Calculated properties

reaction 31 Ni(Me-amd)2(g) + 12 SiHCl3(g) → Ni31Si12(s) + 62 CH3NC(CH3)NCH2(g) + 19 H2(g) + 36 HCl(g), Me-amd: N,N'-dimethylacetamidinate
functional: CCSD(T) with measured sublimation enthalpies and rev-vdW-DF2's formation energy of the solid
change in enthalpy on reaction, ΔH, at 298 K: 61.81 eV

reaction Co(tmeda)Cl2(g) + 2/3 NH3(g) → Co(s) + CH3N(CH3)CHCHN(CH3)CH3(g) + H2(g) + 1/3 N2(g) + 2 HCl(g), tmeda: tetramethylethylenediamine
functional: ωB97M-V with measured sublimation enthalpies
remark: this method missed its lab check
change in enthalpy on reaction, ΔH, at 298 K: 2.76 eV

reaction 1/2 [Cu(Me-amd)]2(g) + 1/2 Al(CH3)3(g) → Cu(s) + 1/2 Al(Me-amd)(CH3)2(g) + 1/2 HMe-amd(g) + 1/4 C2H4(g), HMe-amd: N,N'-dimethylacetamidine, Me-amd: N,N'-dimethylacetamidinate
functional: CCSD(T) with measured sublimation enthalpies
change in enthalpy on reaction, ΔH, at 298 K: -0.67 eV

reaction Nb(CH3)3Cl2(g) + 9/4 SiH3CH3(g) → NbSi2(s) + 1/4 SiCl2(g) + 21/4 CH4(g) + 3/2 HCl(g), per Nb(CH3)3Cl2 consumed
functional: ωB97M-V with measured sublimation enthalpies and rev-vdW-DF2's formation energy of the solid
remark: this method missed its lab check
change in enthalpy on reaction, ΔH, at 298 K: -4.36 eV

the reaction Pt(CH3)3Cp(g) + 8 N2H4(g) → Pt(s) + 8 HCN(g) + 7 H2(g) + 8 NH3(g)
functional: CCSD(T) with measured sublimation enthalpies
change in enthalpy on reaction, ΔH, at 298 K: -3.39 eV

reaction 3 MoO2Br2(g) + 7 SiCl4(g) + 11 H2(g) → Mo3Si(s) + 6 SiBrCl3(g) + 10 HCl(g) + 6 H2O(g)
functional: ωB97M-V with measured sublimation enthalpies and rev-vdW-DF2's formation energy of the solid
remark: this method missed its lab check
change in enthalpy on reaction, ΔH, at 298 K: -1.17 eV

the reaction 5 MoO2Cl2(g) + 3 SiCl4(g) + 21 H2(g) → Mo5Si3(s) + 22 HCl(g) + 10 H2O(g)
functional: ωB97M(2) with measured sublimation enthalpies and rev-vdW-DF2's formation energy of the solid
remark: the same calculation in ωB97M-V missed its lab check
change in enthalpy on reaction, ΔH, at 298 K: 4.75 eV

the reaction TiCpCl3(g) + 1/2 Si2Cl6(g) + 7/2 H2(g) → TiSi(s) + CpH(g) + 6 HCl(g)
functional: ωB97M(2) with measured sublimation enthalpies and rev-vdW-DF2's formation energy of the solid
remark: the same calculation in ωB97M-V missed its lab check
change in enthalpy on reaction, ΔH, at 298 K: 5.03 eV

reaction Ni(acac)2(g) + 16 O3(g) → Ni(s) + 10 CO2(g) + 7 H2(g) + 16 O2(g), acac: acetylacetonate
functional: CCSD(T) with measured sublimation enthalpies
change in enthalpy on reaction, ΔH, at 298 K: -57.66 eV

the reaction Co(EtCp)2(g) + 2 SiCl4(g) + 9 H2(g) → CoSi2(s) + 7 C2H4(g) + 8 HCl(g)
functional: ωB97M(2) with measured sublimation enthalpies and rev-vdW-DF2's formation energy of the solid
remark: the same calculation in ωB97M-V missed its lab check
change in enthalpy on reaction, ΔH, at 298 K: 7.85 eV

reaction MoH2Cp2(g) + 4 SiCl4(g) + 4 H2(g) → MoSi2(s) + 2 cyclo[CH(SiCl3)CHCHCHCH](g) + 10 HCl(g)
functional: ωB97M(2) with measured sublimation enthalpies and rev-vdW-DF2's formation energy of the solid
remark: the same calculation in ωB97M-V missed its lab check
change in enthalpy on reaction, ΔH, at 298 K: 5.77 eV

reaction Co(acac)3(g) + SiH4(g) → CoSi(s) + 9/2 C2H4(g) + 6 CO(g) + 7/2 H2(g), acac: acetylacetonate
functional: ωB97M-V with measured sublimation enthalpies and rev-vdW-DF2's formation energy of the solid
remark: this method missed its lab check
change in enthalpy on reaction, ΔH, at 298 K: 6.30 eV

reaction Ru(PhEt)(chd)(g) + 37/3 O3(g) → Ru(s) + 14 CO2(g) + 9 H2O(g), PhEt: ethylbenzene, chd: 1,3-cyclohexadiene
functional: ωB97M-V with measured sublimation enthalpies
remark: this method missed its lab check
change in enthalpy on reaction, ΔH, at 298 K: -103.65 eV

reaction 3 Al(CH3CH(CH2)CH3)3(g) + 1/3 [CuCl]3(g) → CuAl2(s) + Al(CH3CH(CH2)CH3)2Cl(g) + 7 CH3C(CH2)CH3(g) + 7/2 H2(g)
functional: CCSD(T) with measured sublimation enthalpies and rev-vdW-DF2's formation energy of the solid
change in enthalpy on reaction, ΔH, at 298 K: 2.80 eV

reaction Rh(C2H4)2(acac)(g) + 3/14 CH3OH(g) → Rh(s) + 5/7 Hacac(g) + 17/7 C2H4(g) + 3/14 HCHO(g) + 4/7 CO(g), Hacac: acetylacetone (enol), acac: acetylacetonate
functional: CCSD(T) with measured sublimation enthalpies
change in enthalpy on reaction, ΔH, at 298 K: 0.64 eV

process that consumes WO2Cl2(g) and 5 SiH2Cl2(g) to deposit WSi2(s) and evolve SiCl2(g), 2 SiO(g) and 10 HCl(g)
functional: CCSD(T) with measured sublimation enthalpies and rev-vdW-DF2's formation energy of the solid
change in enthalpy on reaction, ΔH, at 298 K: 9.25 eV

reaction Ir(CH2CHCH2)(CO)3(g) + 7/4 O2(g) → Ir(s) + CH2CCH2(g) + 3 CO2(g) + 1/2 H2O(g)
functional: ωB97M-V with measured sublimation enthalpies
remark: this method missed its lab check
change in enthalpy on reaction, ΔH, at 298 K: -7.63 eV

reaction Al(CH3CH(CH2)CH3)3(g) + NiCp(NO)(g) → NiAl(s) + 4/5 CpH(g) + CH3CH(CH3)CH3(g) + 2 CH3C(CH2)CH3(g) + CO(g) + 3/5 H2(g) + 1/2 N2(g)
functional: ωB97M-V with measured sublimation enthalpies and rev-vdW-DF2's formation energy of the solid
remark: this method missed its lab check
change in enthalpy on reaction, ΔH, at 298 K: -3.37 eV

reaction 13/3 Al(CH3CH(CH2)CH3)3(g) + [RuCl2(CO)3]2(g) → Ru2Al3(s) + 4/3 AlCl3(g) + 13 CH3C(CH2)CH3(g) + 6 CO(g) + 13/2 H2(g)
functional: ωB97M-V with measured sublimation enthalpies and rev-vdW-DF2's formation energy of the solid
remark: this method missed its lab check
change in enthalpy on reaction, ΔH, at 298 K: 5.02 eV

reaction 8/3 Ti(CH3)Cl3(g) + 8/3 [Al(CH3)2Cl]2(g) → TiAl2(s) + 5/3 TiCl4(g) + 10/3 Al(CH3)Cl2(g) + 10 CH3(g)
functional: ωB97M-V with measured sublimation enthalpies and rev-vdW-DF2's formation energy of the solid
remark: this method missed its lab check
change in enthalpy on reaction, ΔH, at 298 K: 19.88 eV

reaction Ni(iPr-dad)2(g) + 1/3 Si3H8(g) → NiSi(s) + 2 iPr-dad(g) + 4/3 H2(g), iPr-dad: 1,4-diisopropyl-1,4-diazabutadiene
functional: ωB97M(2) with measured sublimation enthalpies and rev-vdW-DF2's formation energy of the solid
remark: the same calculation in ωB97M-V missed its lab check
change in enthalpy on reaction, ΔH, at 298 K: -0.77 eV

the reaction Mo(PhMe)2(g) + 20 CH3CH(CH3)OH(g) → Mo(s) + 20 CH3C(CH3)O(g) + 14 CH4(g)
functional: ωB97M(2) with measured sublimation enthalpies
remark: the same calculation in ωB97M-V missed its lab check
change in enthalpy on reaction, ΔH, at 298 K: -1.41 eV

reaction 3/2 [RhCl(CO)2]2(g) + 8 SiH2I2(g) → Rh3Si4(s) + 4 SiI4(g) + 6 CO(g) + 13/2 H2(g) + 3 HCl(g)
functional: ωB97M(2) with measured sublimation enthalpies and rev-vdW-DF2's formation energy of the solid
remark: the same calculation in ωB97M-V missed its lab check
change in enthalpy on reaction, ΔH, at 298 K: -2.07 eV

the reaction WH2Cp2(g) + 4/17 (CH3)3CNH2(g) → W(s) + 62/17 CH3CCH(g) + 2/17 N2(g)
functional: ωB97M(2) with measured sublimation enthalpies
remark: the same calculation in ωB97M-V missed its lab check
change in enthalpy on reaction, ΔH, at 298 K: 5.19 eV